First-principles data

Ga7Sr8(110) in P2_13 by r2SCAN -> surface energy 0.67 J/m2